Calculated properties

| Formula | Space group | System | Functional | Result |
|---|---|---|---|---|
| orthorhombic WTiSi4 | F222 | - | PET-OMat-S (machine-learned potential) | enthalpy of formation -0.45 eV/atom |
| PbGe2SnTe5 | P3m1 | P3m1 order with 40% unlike pairs | rev-vdW-DF2 | volume per atom 30.3 A^3/atom |
| YScAl2O6 | I-42m | - | DFT (PBE) | volume per atom 10.0 A^3/atom |
| HfSSe | - | free-standing 2D crystal, in-plane εxx = εyy = +0.75% | DFT (LDA) | hole effective mass mh* harmonically averaged over directions 0.185 m_e; strain energy 1.078 meV/atom; mean normal membrane stress (tension positive) 0.686 N/m |